Computed values

We ran HSE06 ΔSCF on r2SCAN geometries on an O atom (of a hydroxyl; neighbours Zn at 2.06 Å (which has 5 O), Zn at 2.07 Å (4 O), Zn at 2.10 Å (3 O); H at 0.970 Å; 0.97 Å from the defect) at interstitial H (charge -1; as a hydroxyl; nearest metals Zn at 2.3 Å, Zn at 2.3 Å, Zn at 2.4 Å, Zn at 2.4 Å and Zn at 2.5 Å) in amorphous oxide of Ga and Zn in the atomic ratio 1:5 (remark: a learned potential made the glass; it may ionize in a larger cell; metals trap two of the electrons, and in HSE06 such forms are almost never as stable as charge +1; includes a lasting rearrangement of the glass; without the cell's charged background, about 0.2 eV higher per unit of positive charge) and found that its O 1s chemical shift in binding energy, referenced to the average of all O sites in the defect-free film is 0.59 eV.
When an O atom (in CH4GaO; bonded to H and Ga, and to Ga of the surface; accepting an H bond from O) of the adsorbed product of the step O-GaMe2* + H2O → O-GaMe(OH)* + CH4 (earlier: GaMe3 binds at O-H and loses Me as CH4) on hydroxyl-terminated beta-Ga₂O₃ (010) surface carrying 5.8 OH/nm² at terminal sites and 5.8 OH/nm² at bridging sites (areal coverage of 0.73 per square nanometer) is calculated with PBEsol ΔSCF on r2SCAN+rVV10 geometries (remark: not checked against measurements; the product may have lower forms), the ΔE_B(O 1s) relative to O bound to 2 H in H₂O(g) is -2.65 eV.
When an O atom (bonded to 3 Ga at 1.88 to 1.91 Å; 2.7 Å from the defect's centre; 1.0 Å into the β-Ga2O3 from the interface) at interstitial H (charge -1; 1.1 Å into the amorphous Al2O3 from the interface) in a stack of amorphous Al2O3 on β-Ga2O3(-201) is calculated with PBEsol ΔSCF on HSE06 geometries (remark: atoms' shifts narrowly missed their lab check; one small model of the interface; the glass has partly ordered), the O 1s binding energy shift with respect to the same atom without the defect is -0.61 eV, the O 1s chemical shift due to initial-state effects, relative to the same atom in the defect-free system is -0.68 eV and the ΔE_B^final(O 1s), screening term only, vs. the same atom without the defect is 0.07 eV.
We ran PBEsol ΔSCF on HSE06 geometries on an O atom (bonded to 2 Si at 1.63 to 1.65 Å with an angle of 168°; 5.4 Å from the defect's centre; 0.5 Å into the amorphous Si4O5N2 from the interface) at an N vacancy (charge -1; 1.6 Å into the amorphous Si4O5N2 from the interface) in a stack of Si₄O₅N₂ on (001)-oriented Si (remark: atoms' shifts narrowly missed their lab check; one small model of the interface) and found that its O 1s CLS vs. mean BE inside defect-free a-Si₄O₅N₂ is -1.11 eV, its initial-state term of the O 1s XPS chemical shift, measured from the mean peak position within the amorphous Si₄O₅N₂ layer of the model without the defect is -0.22 eV and its final-state term in ΔE_B(O 1s), taking the interior mean of the defect-free amorphous Si₄O₅N₂ as zero is -0.89 eV.
We ran r2SCAN ΔSCF on an O atom (neighbours Ga at 1.87 Å (which has 4 O), Ga at 1.88 Å (5 O), Zn at 1.96 Å (3 O)) in amorphous Ga-Zn oxide (Ga:Zn = 2:1) (defect-free, quenched sample 4) (remark: not checked against measurements; a learned potential made the glass) and found that its O 1s chemical shift in binding energy, referenced to the average of all O sites in the defect-free film is 0.24 eV.
We ran PBEsol ΔSCF on r2SCAN+rVV10 geometries on an O atom (bonded to P of the surface; accepting an H bond from O) of reacted H2O2 (split into O (on P) and H2O (on In)) on clean (110)-oriented InP surface (areal coverage of 0.68 per square nanometer) (remark: not checked against measurements; other products may be lower) and found that its O 1s XPS chemical shift vs. O bonded to both H and O in the free H₂O₂ molecule is -6.14 eV.
We ran PBEsol ΔSCF on HSE06 geometries on an O atom (bonded to 1 Zn at 1.99 Å and 3 In at 2.15 to 2.22 Å; 3.2 Å from the defect's centre; 3.0 Å into the amorphous InGaZnO4 from the interface) at an O vacancy with added N (charge +1; 0.1 Å into the amorphous InGaZnO4 from the interface) in a stack of amorphous Al₂O₃ on an amorphous InGaZnO₄ substrate (remark: atoms' shifts narrowly missed their lab check; one small model of the interface; includes a wider rearrangement of the stack) and found that its O 1s CLS vs. mean BE inside defect-free a-InGaZnO₄ is -0.08 eV, its initial-state term of the O 1s XPS chemical shift, measured from the mean peak position within the amorphous InGaZnO₄ layer of the model without the defect is -0.02 eV and its final-state term in ΔE_B(O 1s), taking the interior mean of the defect-free amorphous InGaZnO₄ as zero is -0.06 eV.
When an O atom (of a hydroxyl; neighbours Ga at 2.06 Å (which has 6 O), Zn at 2.07 Å (4 O), Ga at 2.25 Å (5 O); H at 0.971 Å; 0.97 Å from the defect) at interstitial H (charge +1; as a hydroxyl; nearest metals Ga at 2.3 Å, Zn at 2.3 Å, Ga at 2.6 Å, Ga at 2.7 Å and Ga at 2.8 Å) in amorphous oxide of Ga and Zn in the atomic ratio 5:1 is calculated with LAK ΔSCF on r2SCAN geometries (remark: a learned potential made the glass; includes a lasting rearrangement of the glass; without the cell's charged background, about 0.2 eV higher per unit of positive charge), the O 1s chemical shift in binding energy, referenced to the average of all O sites in the defect-free film is 1.26 eV.
We ran PBEsol ΔSCF on r2SCAN geometries on the Y vacancy next to Hf substituting for Y (V_Y–Hf_Y) in cubic yttrium oxide (charge -2, on the Y site with 6 O at 2.28 Å and the Y site with 6 O at 2.25 to 2.33 Å, atom: O with 1 Hf at 2.07 Å, 2 Y at 2.18 to 2.19 Å and 1 O at 2.69 Å, 2.1 Å from the defect) (remark: such values missed their lab check) and found that its O 1s binding energy shift with respect to the pristine bulk is -0.76 eV.
We ran r2SCAN ΔSCF on Re substituting for Mg (Re_Mg) in magnesium oxide (charge -1, atom: O with 5 Mg at 1.98 to 2.08 Å and 1 Re at 2.26 Å, 2.3 Å from the defect) (remark: such values missed their lab check) and found that its O 1s binding energy shift with respect to the pristine bulk is -0.60 eV, its initial-state contribution to the O 1s core-level shift relative to the perfect crystal is -0.33 eV and its final-state contribution to the O 1s core-level shift relative to the perfect crystal is -0.27 eV.
When an O atom (bonded to 2 Si at 1.60 Å with an angle of 156°; 2.9 Å from the defect's centre; 4.6 Å into the amorphous SiO2 from the other interface) at an O dangling bond (backed by one Si) with F in place of the O (charge 0; 5.4 Å into the amorphous SiO2 from the interface) in a stack of SiO₂/Si(001) stack (structure 3) is calculated with HSE06 ΔSCF (remark: atoms' shifts narrowly missed their lab check; one small model of the interface), the O 1s binding energy shift with respect to the same atom without the defect is -0.37 eV.
When an O atom (neighbours Ga at 1.86 Å (which has 4 O), In at 2.09 Å (5 O), In at 2.12 Å (6 O)) in amorphous In-Ga oxide (In:Ga = 1:1) (defect-free, quenched sample 8) is calculated with r2SCAN ΔSCF (remark: not checked against measurements; a learned potential made the glass), the O 1s chemical shift in binding energy, referenced to the average of all O sites in the defect-free film is 0.04 eV.
We ran r2SCAN ΔSCF on an O atom (neighbours Ga at 1.77 Å (which has 4 O), Ga at 1.91 Å (4 O), Zn at 2.07 Å (4 O); 2.45 Å from the defect) at interstitial H (charge -1; as H on metal; nearest metals Zn at 1.7 Å, Ga at 1.7 Å, Zn at 2.5 Å, Zn at 2.9 Å and Zn at 3.1 Å) in amorphous In-Ga-Zn-O (In:Ga:Zn = 1:3:6) (remark: not checked against measurements; a learned potential made the glass; usually not the lowest form at this charge; without the cell's charged background, about 0.2 eV higher per unit of positive charge) and found that its O 1s chemical shift in binding energy, referenced to the average of all O sites in the defect-free film is -0.41 eV.
We ran r2SCAN ΔSCF on HSE06 geometries on an O atom (bonded to 2 Hf at 2.06 to 2.13 Å and 1 La at 2.24 Å; bonded to the added La; 2.8 Å into the amorphous HfO2 from the interface) at an O vacancy with 2 La in place of 2 Hf beside it (charge 0; 1.6 Å into the amorphous HfO2 from the interface) in a stack of amorphous HfO₂ on an amorphous In₂O₃ substrate (remark: atoms' shifts narrowly missed their lab check; one small model of the interface; includes a wider rearrangement of the stack; includes this model's interface dipole) and found that its O 1s CLS vs. mean BE inside defect-free a-In₂O₃ is -0.54 eV.
We ran r2SCAN ΔSCF on a H interstitial next to antisite Si on the Hf sublattice (Hᵢ–Si_Hf) in zircon-type hafnium silicate (charge -1, atom: O with 1 Si at 1.58 Å and 1 Hf at 2.06 Å, 1.8 Å from the defect) (remark: such values missed their lab check) and found that its O 1s binding energy shift with respect to the pristine bulk is -1.64 eV, its initial-state contribution to the O 1s core-level shift relative to the perfect crystal is -1.66 eV and its final-state contribution to the O 1s core-level shift relative to the perfect crystal is 0.02 eV.
We ran RPBE ΔSCF on r2SCAN+rVV10 geometries on an O atom (in C5MoO5; bonded to C and Mo) of reacted Mo(CO)6 (split into C5MoO5 (on Pt) and CO (on Pt)) on bare Pt(111) (coverage 0.94 per nm²) (remark: not checked against measurements; other products may be lower) and found that its O 1s XPS chemical shift (work function of the adsorbate-free surface added) from O bound to C in gas-phase molybdenum hexacarbonyl is -3.21 eV.
We ran HSE06 ΔSCF on r2SCAN geometries on an O atom (of a hydroxyl; neighbours Ga at 1.85 Å (which has 4 O), Zn at 1.97 Å (4 O); H at 0.984 Å; 0.98 Å from the defect) at interstitial H (charge +1; as a hydroxyl; nearest metals Ga at 2.4 Å, Zn at 2.5 Å, Ga at 2.6 Å, Zn at 3.1 Å and Zn at 3.1 Å) in amorphous oxide of Ga and Zn in the atomic ratio 1:1 (remark: a learned potential made the glass; includes a lasting rearrangement of the glass; without the cell's charged background, about 0.2 eV higher per unit of positive charge) and found that its O 1s chemical shift in binding energy, referenced to the average of all O sites in the defect-free film is 1.24 eV.
When an O atom (bonded to 2 Hf at 2.00 to 2.09 Å and 1 Ti at 2.02 Å; 2.7 Å from the defect's centre; 2.0 Å into the monoclinic HfO2(010) from the electrode's outer plane) at an O vacancy (2.2 Å into the monoclinic HfO2(010) from the electrode's outer plane) in a stack of TiN(001)/HfO₂(010)/TiN(001) heterostructure with HfO₂ in the monoclinic phase is calculated with LAK ΔSCF on r2SCAN geometries (remark: atoms' shifts narrowly missed their lab check; one small model of the interface; the stack has a lower, rebuilt form), the O 1s binding energy shift with respect to the same atom without the defect is -0.05 eV.
When a surface O atom (bonded to 2 La, and to C of the adsorbate; 1.2 Å above the adsorbate-free surface's top heavy atom) beside reacted hexafluorobutadiene (split into 3 × F (on La) and C4F3 (on La and O)) on clean h-La₂O₃(0001) surface (areal coverage of 0.83 per square nanometer) is calculated with r2SCAN ΔSCF on r2SCAN+rVV10 geometries (remark: its lab check passed, but had no case like this; the substrate's O line converged slowly; other products may be lower; a little less sure, as it converged slowly), the E_B(O 1s) − E_B(substrate O 1s) is 3.59 eV and the final-state component of the O 1s CLS (referenced to the substrate line) is 1.28 eV.
We ran RPBE ΔSCF on r2SCAN+rVV10 geometries on an O atom (bonded to H and Si, and to Cu of the surface) of intact adsorbed SiMe3(OH) on pristine copper (111) substrate (areal coverage of 1.14 per square nanometer) (remark: not checked against measurements) and found that its core-level O 1s binding-energy shift (relative to O bonded to H and Si in gaseous SiMe3(OH), after adding the adsorbate-free surface's work function) is -1.09 eV.
We ran r2SCAN ΔSCF on HSE06 geometries on an O atom (bonded to 1 Sn at 2.07 Å and 3 In at 2.11 to 2.35 Å; bonded to the added Sn; 3.3 Å into the amorphous InGaZnO4 from the interface) at Sn on Ga's site (charge +1; 3.3 Å into the amorphous InGaZnO4 from the interface) in a stack of amorphous HfO2 on amorphous InGaZnO4 (remark: atoms' shifts narrowly missed their lab check; one small model of the interface; includes a wider rearrangement of the stack) and found that its O 1s binding energy shift with respect to the same atom without the defect is 0.38 eV.
We ran HSE06 ΔSCF on r2SCAN geometries on an O atom (neighbours Zn at 1.92 Å (which has 5 O), In at 2.08 Å (5 O), In at 2.33 Å (6 O), In at 2.34 Å (3 O); 3.54 Å from the defect) at an O vacancy with one H 2.1 Å away (charge -1; as H on metal; the missing O was bonded to 3 In and 1 Zn; the metals nearest to the vacant site are In at 1.6 Å, In at 1.8 Å, Zn at 2.4 Å, In at 2.8 Å and In at 3.5 Å) in amorphous In-Ga-Zn-O (In:Ga:Zn = 10:1:1) (remark: not checked against measurements; a learned potential made the glass; it may ionize in a larger cell; metals trap two of the electrons, and in HSE06 such forms are almost never as stable as charge +1; without the cell's charged background, about 0.2 eV higher per unit of positive charge) and found that its O 1s chemical shift in binding energy, referenced to the average of all O sites in the defect-free film is -0.43 eV.
When Ta substituting for Hf next to N substituting for O (Ta_Hf–N_O) in ordered Hf₀.₅Zr₀.₅O₂ [Pc] (polar orthorhombic phase, Hf and Zr in alternate (001) planes, charge +2, on the O site with 2 Hf at 2.04 to 2.13 Å and 1 Zr at 2.17 Å, atom: O with 1 N at 1.55 Å, 1 Ta at 1.97 Å and 1 Zr at 2.23 Å, 1.5 Å from the defect) is calculated with r2SCAN ΔSCF (remark: such values missed their lab check), the O 1s XPS chemical shift vs. the equivalent site in the defect-free crystal is 2.43 eV, the O 1s binding energy minus its site-averaged value in the defect-free lattice is 2.21 eV, the initial-state component of the oxygen 1s XPS chemical shift, referenced to the same crystallographic site in the defect-free host is 2.61 eV and the final-state term of the O 1s CLS (referenced to the equivalent site in the defect-free bulk) is -0.18 eV.
We ran r2SCAN ΔSCF on HSE06 geometries on an O atom (bonded to 2 Si at 1.60 to 1.62 Å with an angle of 163°; 3.5 Å from the defect's centre; 2.6 Å into the amorphous SiO2 from the Si0.75Ge0.25/SiO2 interface at the channel's lower face) at a Si dangling bond (backed by two Ge and one Si) with P in place of the Si (charge 0; 0.5 Å into the Si0.75Ge0.25 from the Si0.75Ge0.25/SiO2 interface at the channel's lower face) in a stack of HfO2/SiO2 on Si0.75Ge0.25(001) strained to Si (remark: atoms' shifts narrowly missed their lab check; one small model of the interface; the alloy is an ordered stand-in) and found that its O 1s XPS peak shift on the binding-energy scale, measured from the mean position inside the defect-free amorphous SiO₂ covering the top of the channel is -0.01 eV.
When an O atom (bonded to 2 Zr at 1.91 to 2.05 Å with an angle of 139°; 1.6 Å from the defect's centre; 2.6 Å into the monoclinic ZrO2(010) from the electrode's outer plane) at an O vacancy (4.2 Å into the monoclinic ZrO2(010) from the electrode's outer plane) in a stack of monoclinic ZrO2(010) between TiN(001) electrodes with 5.5 more O per nm² is calculated with LAK ΔSCF on r2SCAN geometries (remark: atoms' shifts narrowly missed their lab check; one small model of the interface; the shift's zero is unsure by a few tenths of an eV), the O 1s core-level binding-energy shift ΔE_B from the mean peak position 3 to 5.5 Å from the metal in monoclinic ZrO₂(010) with the defect absent is 0.22 eV.
When an O atom (bonded to 3 Al at 1.73 to 1.90 Å; 2.2 Å from the defect's centre; 2.4 Å into the amorphous Al2O3 from the interface) at an O vacancy (charge 0; 1.9 Å into the amorphous Al2O3 from the interface) in a stack of amorphous Al2O3 on bixbyite In2O3(001) is calculated with HSE06 ΔSCF (remark: atoms' shifts narrowly missed their lab check; one small model of the interface), the O 1s binding energy shift with respect to the same atom without the defect is -0.19 eV.